Q: What does HSE06 on r2SCAN geometries give for an O atom (bonded to 2 In and 1 Ga; 3.99 Å from the defect) at an O vacancy holding one H (charge -1; as H on metal; the missing O was bonded to 4 Ga; nearest metals Ga at 1.7 Å, Ga at 2.0 Å, Ga at 2.2 Å, Ga at 2.2 Å and Ga at 3.3 Å) in amorphous In-Ga oxide (In:Ga = 1:2) (remark: such values missed their lab check; a learned potential made the glass; it may ionize in a larger cell; metals trap two of the electrons, and in HSE06 such forms are almost never as stable as charge +1)?
A: The ¹⁷O quadrupolar coupling constant C_Q is 6.54 MHz.

Q: What does DD-r2SCAN give for the nitrogen-fluorine pair (NO–FO) in magnesium monoxide (charge-state-specific ground-state geometry) (remark: the supercell may bias an open shell's anisotropy; not checked against measurements)?
A: The lowest principal value of the defect elastic dipole, q = +1, Fermi energy at the valence-band maximum (expansion positive) is 3.1 eV, the intermediate principal value of the elastic dipole tensor (positive = expansive) for charge state +1, Fermi level at the VBM is 5.1 eV and the maximum principal elastic dipole, charge +1, EF − E_VBM = 0 (positive for expansion) is 8.0 eV.

Task: estimate the a collision-limit estimate on PBE0-D3(BJ) result for the gas-phase reaction Zr(tBu)4 → Zr(tBu)3 + tBu (remark: not checked against measurements).
Answer: log10 of the upper-bound first-order rate constant (s⁻¹) in the high-pressure limit at 200 °C -4.8, log10 of the upper-bound first-order rate constant (s⁻¹) in the high-pressure limit at 300 °C -0.2 and log10 of the upper-bound first-order rate constant (s⁻¹) in the high-pressure limit at 400 °C 3.0

Q: What does LC-ωPBE-D3(BJ)/SMD//B3LYP-D4 with no outer waters give for the aqueous-phase substitution reaction [Au(H2O)2]⁺ + C6H5N3 → [Au(C6H5N3)(H2O)]⁺ + H2O (ligand, in any protonation state: benzotriazole) (remark: the same calculation in ωB97M-V/SMD missed its lab check; the method's mean absolute error on like measurements is 8.8 log units)?
A: The log10 of the association constant at 25 °C is 10.8.

Task: estimate the CCSD(T)//ωB97X-D3(BJ) result for the electron-impact fragmentation of BHI gas into the cation BH⁺ and the atomic anion I⁻ (remark: not checked against measurements).
Answer: Eth (thermochemical, 0 K) 9.50 eV

Q: What does ωB97M-V//r2SCAN+rVV10 give for the reaction Hf-O-H* + TiCl4 → Hf-O-TiCl3* + HCl (next cycle's ligand exchange; following O-H* + HfCl4 → O-HfCl3* + HCl and then O-HfCl3* + H2O → O-HfCl2(OH)* + HCl and then O-HfCl2(OH)* + H2O → O-HfCl(OH)2* + HCl and then O-HfCl(OH)2* + H2O → O-Hf(OH)3* + HCl; the grafted Hf is bonded to one O and one OH of the surface) on low-cristobalite SiO2(101) with 4.9 single silanol groups per square nanometre (1.63 nm² supercell) (remark: not checked against measurements)?
A: The reaction energy from separated reactants to separated products, best site found is -0.55 eV.

Task: estimate the r2SCAN meta-GGA result for an O vacancy with added S near the interface of amorphous Al2O3 on amorphous InGaZnO4 (1.2 Å into the amorphous Al2O3 from interface 1) (remark: one site in one model; includes a wider rearrangement of the stack; a lower structure may be missing; not checked against measurements).
Answer: binding energy of S relative to a free S atom (positive if bound), charge state +2 before and after binding 0.00 eV, binding energy with respect to atomic S (positive = exothermic binding) at EF = EV of amorphous InGaZnO4 0.00 eV, S binding energy with EF at midgap of a-InGaZnO4 (free-atom reference, positive = bound) 0.96 eV and dissociation energy for release of a free S atom, EF = E_CBM of a-InGaZnO4 2.47 eV

Q: What does r2SCAN meta-GGA give for Sc-doped polar orthorhombic (Pca2_1) HfO2 with Sc on 6.25% of cation sites, compensating vacancies on 1.56% and uncompensated vacancies on 1.56% of the O sites (σ = 0, Hf30Sc2O62 SQS (one configuration), monodomain, direction 1 = longest axis, direction 3 = +P defined from the fluorite structure) (remark: not checked against measurements)?
A: The piezoelectric charge constant d33 is -1.7 pm/V, the piezoelectric charge constant d31 is -2.9 pm/V, the piezoelectric charge constant d32 is -1.6 pm/V, the piezoelectric charge constant d15 is -2.8 pm/V, the piezoelectric charge constant d24 is 7.1 pm/V and the d33,f of a substrate-clamped film along the c axis is -3.08 pm/V.

Task: estimate the optB88-vdW//rev-vdW-DF2 result for the conversion of adsorbed Cp to adsorbed CHCHCHCHCH on Ru(10-11) (remark: not checked against measurements).
Answer: energy of reaction with all species adsorbed separately 0.01 eV

Task: estimate the HISS result for near-interface oxygen vacancy in a-HfO2/a-InGa3Zn2O8 (layer: amorphous InGa3Zn2O8, distance from interface 2: 5.0 Å, bonded atoms: 2 Ga + 1 In, Fermi level: VBM of a-InGa3Zn2O8, reference: O2 molecules) (remark: one site in one model; a nearby site is lower; a lower state of another sort isn't counted; includes a wider rearrangement of the stack; not converged with the cell's size; a lower structure may be missing; not checked against measurements).
Answer: ΔHf (q = +2) -3.61 eV

Task: estimate the r2SCAN ΔSCF on r2SCAN+rVV10 geometries result for a C atom (bonded to 2 H, O and C) of intact adsorbed BuOH on Cu(111) (clean surface) (adsorbed at an areal density of 1.14/nm²) (remark: not checked against measurements).
Answer: core-level C 1s binding-energy shift (relative to C bonded to 2 H, O and C in gaseous BuOH, after adding the adsorbate-free surface's work function) -0.73 eV, initial-state part of the C 1s shift (relative to C bonded to 2 H, O and C in gaseous BuOH, after adding the adsorbate-free surface's work function) 1.41 eV and final-state (screening) part of the C 1s shift (relative to C bonded to 2 H, O and C in gaseous BuOH, after adding the adsorbate-free surface's work function) -2.14 eV

Q: What does HSE06 on r2SCAN geometries give for an In atom (bonded to 6 O; to 5 O without the defect; 2.10 Å from the defect) at an O vacancy (charge +2; the missing O was bonded to 3 In and 1 Zn; nearest metals Zn at 1.9 Å, In at 2.1 Å, In at 2.4 Å, In at 2.9 Å and In at 3.3 Å) in amorphous In-Zn oxide (In:Zn = 2:1) (remark: such values missed their lab check, which had only other elements; a learned potential made the glass; includes a lasting rearrangement of the glass)?
A: The nuclear quadrupole interaction constant C_Q(¹¹⁵In) is -61 MHz.

Q: What does PBE0-D3(BJ)/SMD//B3LYP-D4 with no outer waters give for [Ni(NH3)(H2O)5]²⁺ + NH3 ⇌ [Ni(NH3)2(H2O)4]²⁺ + H2O in water (remark: the same calculation in ωB97M-V/SMD missed its lab check; the method's mean absolute error on like measurements is 8.8 log units)?
A: The log10 of the association constant at 25 °C is 5.8.

Q: What does harmonic transition-state theory on r2SCAN+rVV10//rev-vdW-DF2 give for the reaction HI* → H* + I* on Al-terminated θ-CuAl2(001) precovered with 13.7 O per nm² (supercell area of 1.46 nm²) (remark: the same calculation in rev-vdW-DF2 missed its lab check on clean surfaces' barriers; the surface itself rearranges; the layer rearranges into a lower form than its reference; an adsorbed state may be short-lived; the layer has a lower arrangement that the search missed; the barrier may be far too high, as the path may not begin at the reactant's lowest pose; the saddle has no imaginary mode on a rigid slab; counts from the reactant's rearranged layer; the top may be too high, as its layer is in a higher form than the reactant's; may include a further rebuilding of the surface; the saddle is mainly another motion than the bond's breaking)?
A: The log10(kf/s⁻¹) at 200 °C is 1.8, the log10(kf/s⁻¹) at 300 °C is 3.6 and the log10(kf/s⁻¹) at 400 °C is 4.9.

Task: estimate the PBE0-D3(BJ) result for the gas-phase reaction P(tBu)Cl2 → PCl2 + tBu.
Answer: d(P-C) to the leaving ligand in the reactant 1.865 Å, total Wiberg-Mayer bond index to the leaving ligand 0.90, relaxed force constant of the breaking bond 232 N/m, Σq_Bader over the atoms of the leaving ligand, reactant state -0.29 e and vertical bond dissociation energy, electronic energy only 299 kJ/mol

Q: What does r2SCAN+rVV10 give for GeCl4 adsorbed on bare RuAl(110) (coverage 1.00 per nm², reacted: split into GeCl (on Ru) and 3 × Cl (on Al and Ru), 3 Ge-Cl bonds opened)?
A: The Bader net charge of the original adsorbate is -1.88 e and the work function change upon adsorption is 0.32 eV.

Task: estimate the scalar-relativistic LDA result for the Mo + Hg system (two neutral atoms in free space) (lowest state found, head-on (180° c.m. scattering), c.m. energies) (remark: not checked against measurements).
Answer: distance of closest approach r0 at E = 1 eV 2.214 Å, distance of closest approach r0 at E = 3 eV 2.049 Å, distance of closest approach r0 at E = 10 eV 1.794 Å, distance of closest approach r0 at E = 30 eV 1.524 Å, distance of closest approach r0 at E = 100 eV 1.225 Å and distance of closest approach r0 at E = 300 eV 0.977 Å

Task: estimate the CCSD(T)//ωB97X-D3(BJ) result for the AsHCl + Cl⁺ + 2e⁻ channel in the electron ionization of gas-phase AsHCl2 (remark: not checked against measurements).
Answer: Eth (thermochemical, 0 K) 16.01 eV

Q: What does r2SCAN meta-GGA give for a Zn atom (bonded to 4 O; 2.54 Å from the defect) at interstitial H (charge -1; as a hydroxyl; nearest metals Zn at 2.5 Å, In at 2.7 Å, In at 2.7 Å, In at 2.9 Å and Ga at 3.1 Å) in amorphous indium gallium zinc oxide with an atomic ratio of In:Ga:Zn = 4:2:3 (remark: such values missed their lab check; a learned potential made the glass; it may ionize in a larger cell; metals trap two of the electrons, and in HSE06 such forms are almost never as stable as charge +1)?
A: The ⁶⁷Zn C_Q is -20.9 MHz and the asymmetry ηQ of the quadrupole coupling tensor is 0.58.

Task: estimate the RPBE result for a cobalt dopant on an aluminum site (CoAl) in titanium trialuminide in I4/mmm, tetragonal (Al site, Wyckoff position 4d, Al3Ti-type (D0_22)) (remark: not checked against measurements; it's magnetic in only some functionals).
Answer: defect formation energy relative to the lowest-energy Co site at the Al-rich limit where a native defect becomes spontaneous 1.67 eV, defect formation energy relative to the lowest-energy Co site at the Ti-rich limit where a native defect becomes spontaneous 0.00 eV and defect formation energy relative to the lowest-energy Co site, with chemical potentials halfway between their extremes 0.47 eV

Q: What does ωB97M(2)//PBE0-D3(BJ) give for the gas-phase reaction GeCl3(NHtBu) → GeCl3(NH2) + Me2C=CH2 (remark: not checked against measurements)?
A: The reaction enthalpy at 298 K is 72.7 kJ/mol.

Task: estimate the HSE06-D3//r2SCAN+rVV10 result for SiH4 adsorbed on fluorinated α-Al2O3(0001), with 15.3 bridging F per nm² (coverage 0.73 per nm², intact) (remark: not checked against measurements).
Answer: adsorption energy (negative if bound) -0.23 eV

Task: estimate the r2SCAN + Boltzmann transport with electron-phonon scattering result for β′-AgZn in Pm-3m (remark: this method missed its lab check).
Answer: ρph(295 K) 5.37 μΩ cm and electron mean free path at 295 K, ρλ/ρph 15.2 nm

Task: estimate the PBEsol ΔSCF on r2SCAN+rVV10 geometries result for a C atom (bonded to 3 H and In; one of 3 alike) of intact adsorbed InMe3 on a-Si3N4 with 4.3 NH2 sites and 4.3 NH sites per nm² of surface (adsorbed at an areal density of 0.86/nm²) (remark: not checked against measurements; one small patch, and a learned potential made the glass; the surface is metastable, as it has a lower form; at best metastable, as a reacted form is lower).
Answer: C 1s BE shift relative to C coordinated to 3 H and one In in trimethylindium (TMI) vapor -2.05 eV

Task: estimate the HISS + one-dimensional multiphonon theory with HSE06 coupling result for the vacancy-aluminum pair (VO–AlZn) in indium gallium zinc oxide in P2/m, monoclinic (ordered cation arrangement, at the O site with 2 Ga and 2 Zn nearest neighbours, mean distance 2.03 Å, net magnetization 1 μB in charge state +2 and 0 μB in charge state +1, metastable structure in charge state +2) (remark: one charge is never the lowest (negative U); the pair isn't bound at some charges; near or past the s-wave limit, so it only shows fast capture; such values missed their lab check badly, and real capture can be far faster).
Answer: direct non-radiative multiphonon capture cross-section for electrons at 300 K, defect initially in charge state +2 1.4e-12 cm²

Task: estimate the RPBE at r2SCAN's lattice result for an interstitial hydrogen atom (H_i) in ferroelectric orthorhombic hafnium(IV) oxide (C1-symmetric defect with net charge +1).
Answer: length of the defect's H-O bond 0.980 Å and H...O separation between the hydrogen of the defect and the closest acceptor it points towards 1.952 Å

Task: estimate the PBEsol (partly with r2SCAN force constants) + T-matrix and Boltzmann transport result for a calcium dopant on a gallium site (CaGa) in gallium monoarsenide (charge state -1, free-carrier scattering neglected, defect concentration 1 × 10²⁰ cm⁻³, T = 300 K, RTA) (remark: the same calculation in r2SCAN missed its lab check on dopants that give free carriers; the defect's scattering is probably a little low; from a small supercell, whose images affect the defect strongly).
Answer: phonon frequency at 50% cumulative lattice thermal conductivity 2.0 THz and phonon MFP Λ at κ_cum/κL = 50% 79 nm

Q: What does r2SCAN+rVV10 give for wurtzite AlN co-doped with Zn (8.33% of cation sites) and Zr (8.33% of cation sites) ((0001) film, 0% biaxial strain, one Al40Zn4Zr4N48 SQS, single-domain) (remark: not checked against measurements)?
A: The piezoelectric stress coefficient e33 is 1.76 C/m², the piezoelectric stress coefficient e31 is -0.66 C/m², the piezoelectric stress coefficient e15 is -0.33 C/m² and the effective e31 of a clamped film is -1.29 C/m².

Task: estimate the r2SCAN+rVV10 result for the RP-type layered perovskite Ba2ZrO4 (I4/mmm film in (001) orientation, strained 0% along both in-plane directions) (remark: not checked against measurements; functionals give different space groups).
Answer: ECN of Zr 6, maximum Zr displacement from the ideal position 0.00 Å and maximum O displacement from the ideal position 0.04 Å

Q: What does binary-encounter-Bethe (BEB) theory on Hartree-Fock orbitals with an ωB97M-V threshold give for gaseous Hf(OiPr)4 (name: tetraisopropoxohafnium) (remark: not checked against measurements; Hartree-Fock's electronic state may differ from DFT's)?
A: The total EI cross section (10 eV) is 0.205 Å², the total EI cross section (12 eV) is 0.954 Å², the total EI cross section (15 eV) is 3.73 Å², the total EI cross section (20 eV) is 12.2 Å², the total EI cross section (30 eV) is 25.7 Å² and the total EI cross section (50 eV) is 37.7 Å².

Q: What does binary-encounter-Bethe (BEB) theory on Hartree-Fock orbitals with an ωB97M-V threshold give for gaseous InMe(AsH3) (name: (arsine)(methyl)indium) (remark: not checked against measurements)?
A: The total EI cross section (8 eV) is 0.297 Å², the total EI cross section (10 eV) is 1.05 Å², the total EI cross section (12 eV) is 1.95 Å², the total EI cross section (15 eV) is 3.64 Å², the total EI cross section (20 eV) is 6.71 Å² and the total EI cross section (30 eV) is 10.3 Å².

Task: estimate the optB88-vdW//rev-vdW-DF2 result for the breakup of surface-bound CH3CH into an adsorbed CH3C fragment and one hydrogen adatom on the scandium/silicon-terminated (010) face of ScSi (c the shortest axis, b the longest) (remark: not checked against measurements).
Answer: energy of reaction with all species adsorbed separately -0.37 eV